## Y3Pd2Sn3(10-10) (P-62m, no. 189), 19.6 Å thick layer
DFT-PBEsol results
surface energy σ: 1.42 J/m²

## TiMo4(0001) (R-3m, no. 166), 4.5 Å thick layer
optB86b-vdW results
remark: doubtful: it includes the strain energy of another functional's geometry
surface energy σ: 3.19 J/m²

## BaAl2S4 (P4/nbm), (100) surface, 3.8 Å film
DFT-HSE06 results
calculated energy band gap: 3.98 eV
experiment: bulk BaAl2S4 (cubic, Pa-3): band gap 4.1 eV

## Ta2Nb3CN4 (P-6m2, no. 187), boron dopant on a nitrogen site (next to 3 Nb and 3 Ta), 1-in-16 replacement
SevenNet-0 (machine-learned potential) results
substitutional energy: 2.22 eV

## Ni6SbTe2 (I4mm, no. 107)
DFT-PBEsol results
D(E) averaged from about 0.4 eV below to about 0.4 eV above EF: 0.719 states/eV per atom

## Sr3Au4Al2 (C2/m, no. 12), silver dopant on a gold site (3-fold site), 1-in-12 replacement
DFT-PBEsol results
D(E) averaged from about 0.4 eV below to about 0.4 eV above EF: 0.562 states/eV per atom

## Sr2ZrMnO6 (Fm-3m, no. 225), sulfur dopant on an oxygen site, 1-in-24 replacement
DFT-HSE06 results
remark: not the ground state
calculated largest spacing between adjacent energy levels near the Fermi level: 2.471 eV
calculated gap between the highest occupied and lowest unoccupied levels: 2.471 eV
M_tot per cell: 12 μ_B
maximum atom-resolved spin moment: 2.708 μ_B

## NiAuSnSb (P3m1), (11-20) surface, 10.3 Å film
DFT-HSE06 results
D(E) averaged from about 0.2 eV below to about 0.2 eV above EF: 0.378 states/eV per atom

## Ti3As (I-4, no. 82)
DFT-HSE06 results
D(E) averaged from about 0.4 eV below to about 0.4 eV above EF: 0.494 states/eV per atom

## InGa3N2Sb2 (Cm), (010) surface, 9.5 Å film
DFT-PBEsol results
calculated energy band gap: 0.40 eV

## Ta5W4Mo (P4/mmm), Zr substituting for Ta (site 3 of 3), 1 in 20
DFT-r2SCAN results
D(E) averaged from about 0.4 eV below to about 0.4 eV above EF: 0.778 states/eV per atom

## NaSr2LaS4 (P2/m), neutral S vacancy (next to 2 La, 1 Na and 3 Sr), 32-atom cell, from the pure elements
DFT-HSE06 results
remark: doubtful: it includes the strain energy of another functional's geometry
E_f: 5.05 eV

## Ir12SnGe3 (P-42m, no. 111)
DFT-PBEsol results
E_form: -0.05 eV/atom

## Fe3Ir8, film, in (100) orientation,, approximately 8 Å thick, {510} in cubic notation, with cobalt replacing the outermost iridium
DFT-r2SCAN results
remark: doubtful
work function: 4.86 eV

## Sr4Cu3AgZn2 (Cm, no. 8)
MACE-MPA-0 (machine-learned potential) results
aggregate shear-wave velocity VS: 1.796 km/s
θD from elastic constants: 201.3 K

## Ba2Nb5O9 (P4/mmm, no. 123), scandium dopant on a barium site, 1-in-4 replacement
WC results
D(E) averaged from about 0.4 eV below to about 0.4 eV above EF: 0.237 states/eV per atom

## Hf5MoRu4(110) (P4/mmm, no. 123), 9.1 Å thick layer
DFT-HSE06 results
remark: doubtful: it includes the strain energy of another functional's geometry
surface energy σ: 2.65 J/m²

## LaCu4P3 (P4/mmm, no. 123), neutral phosphorus-on-copper antisite defect, 32-atom supercell, referenced to the pure elements
DFT-HSE06 results
remark: doubtful: it includes the strain energy of another functional's geometry
E_f: 0.95 eV

## InAl2P2As(10-10) (P6_3mc, no. 186), 6.9 Å thick layer
DFT-HSE06 results
calculated energy band gap: 1.63 eV

## InAl3P3Sb (R3m), Si substituting for Al (next to 4 P), 1 in 12
DFT-r2SCAN results
substitutional energy: 2.17 eV

## Pb4Sn3S6Se (Cm), neutral Pb vacancy (site 4 of 4), 42-atom cell, from the pure elements
PET-OMAD-S (machine-learned potential) results
E_f: 0.94 eV

## RbAuZnS2 (Cmme, no. 67), neutral rubidium vacancy, 30-atom supercell, referenced to the pure elements
DFT (LDA) results
remark: doubtful: it includes the strain energy of another functional's geometry
E_f: 3.53 eV

## BaPtBi3 (Pmn2_1, no. 31)
DFT-HSE06 results
calculated energy band gap: 0.00 eV

## Pd4Au3Sn2(010) (C2/m, no. 12), 4.1 Å thick layer
WC results
work function: 4.88 eV

## ScZrZn2(110) (Fm-3m, no. 225), 7.0 Å thick layer
DFT (LDA) results
D(E) averaged from about 0.2 eV below to about 0.2 eV above EF: 1.022 states/eV per atom

## YCuOSe (P4/nmm, no. 129)
DFT-PBEsol results
E_form: -2.02 eV/atom

## Au2AgIn2 (Pmmn, no. 59), neutral indium vacancy (10-fold site), 30-atom supercell, referenced to the pure elements
DFT-PBEsol results
E_f: 1.38 eV

## Mg3Ru2Ga3 (P-62m), Co substituting for Ru, 1 in 6
r2SCAN+rVV10 results
D(E) averaged from about 0.4 eV below to about 0.4 eV above EF: 0.475 states/eV per atom

## CaHgBr2(11-20) (R-3m, no. 166), 14.5 Å thick layer
HSE12s+SOC results
remark: doubtful: the result may owe much to the strain of another method's geometry
calculated energy band gap: 2.20 eV

## Pb3Zr2TiO9 (Cm, no. 8), bismuth dopant on a zirconium site, 1-in-6 replacement
DFT-r2SCAN results
lattice parameter a: 5.767 Å
b: 17.38 Å
unit cell dimension c: 4.269 Å
mean dopant-site bond length (CN = 6): 2.216 Å
lattice volume change on a per-atom basis: 1.624 %

## Ru3CoAl4, film, in (100) orientation,, approximately 8 Å thick, {110} in cubic notation, with silicon replacing the outermost aluminum
DFT-PBEsol results
⟨dNN⟩: 2.461 Å
vertical distance between the top and bottom atoms: 6.256 Å
nearest-neighbour distance from a substitution site to the rest of the slab: 2.404 Å

## CsNa2TaS4(100) (I-42m, no. 121), 3.6 Å thick layer
TM results
VBM depth below vacuum: 5.54 eV